Nb₁₀C₇ (space group C2/m, No. 12) by r2SCAN -> bulk modulus 236 GPa
Fe₇Ni₅ (space group C2/m, No. 12) by r2SCAN -> bulk modulus 189 GPa
orthorhombic Cu₂GeSe₃ by r2SCAN -> bulk modulus 68 GPa
Au₂TiAl (space group Fm-3m, No. 225) by r2SCAN -> bulk modulus 156 GPa
Li2BaSiS4 (space group I-42m) by r2SCAN -> bulk modulus 44 GPa
HgCd₂Se₂S (space group Cmc2₁, No. 36) by r²SCAN+rVV10 -> bulk modulus 56 GPa
FeCo₄Ni₇ (space group P-1, No. 2) by r2SCAN -> bulk modulus 215 GPa
MgZrO₃ (space group R-3, No. 148) by r2SCAN -> bulk modulus 156 GPa
Heusler Co₂VAl by r2SCAN -> bulk modulus 206 GPa
cubic Rb₂Te by r²SCAN+rVV10 -> bulk modulus 13 GPa
ZnIn₂SnO₆ (space group R3, No. 146) by r2SCAN -> bulk modulus 166 GPa
MnFe₂B₄ (space group Immm, No. 71) by r2SCAN -> bulk modulus 233 GPa
CrMnB₃ (space group Cmcm, No. 63) by r2SCAN -> bulk modulus 233 GPa
glaserite K₃Na(SO₄)₂ by r2SCAN -> bulk modulus 38 GPa
CaY2Se4 (space group P2/m) by r2SCAN -> bulk modulus 45 GPa
Sr5Mn5O13 (space group P4/m) by r²SCAN+U -> bulk modulus 134 GPa
Th₄Ge₃Se (space group I4/mmm, No. 139) by r2SCAN -> bulk modulus 94 GPa
Fe5Ge2 (space group R-3m) by r2SCAN -> bulk modulus 150 GPa
L12 Pt₃In by r2SCAN -> bulk modulus 220 GPa
monoclinic Cu₂SnS₃ by r²SCAN+rVV10 -> bulk modulus 78 GPa
Ga₂GeSe (space group I-42d, No. 122) by r²SCAN+rVV10 -> bulk modulus 62 GPa
Ba(ClO₃)₂·H₂O (space group C2/c, No. 15) by r2SCAN -> bulk modulus 35 GPa
Co3Si (space group P63/mmc) by r2SCAN -> bulk modulus 217 GPa
Mg₂BN₂Cl (space group C2/c, No. 15) by r2SCAN -> bulk modulus 74 GPa
Zr₂Ni₂Be₁₅ (space group R-3m, No. 166) by r2SCAN -> bulk modulus 139 GPa
La₂InGe₂ (space group P4/mbm, No. 127) by r2SCAN -> bulk modulus 61 GPa
NaY(PO₄)F (space group C2/m, No. 12) by r2SCAN -> bulk modulus 114 GPa
NaBaAlH₆ (space group F-43m, No. 216) by r2SCAN -> bulk modulus 32 GPa
Y3Ni6In2 (space group Im-3m) by r2SCAN -> bulk modulus 98 GPa
Rb₂NaAlO₃ (space group P-1, No. 2) by r²SCAN+rVV10 -> bulk modulus 47 GPa
Cu₂Al₂SeS₃ (space group C2, No. 5) by r2SCAN -> bulk modulus 84 GPa
MnRhSi (space group Pnma, No. 62) by r2SCAN -> bulk modulus 156 GPa